First-principles data

1. diffusion of the pair of substitutional As and a vacancy on Si sites along the coincidence interface of C54 TiSi2(001) with Si-terminated 3C-SiC(111), matched at 3:7 surface cells, rotated by 10.7°, SiC strained by 1.6% and 1%, with a the shortest axis and c the longest: GGA-PBEsol (remark: the same calculation in r2SCAN missed its lab check; an idealized interface) point-defect segregation energy from bulk TiSi₂ (negative if exothermic) -1.89 eV